Simulation summary

AuZnGaAs2 (P2/m)
functional: PBE
⟨dNN⟩ (Au site, 8-fold coordination): 2.765 Å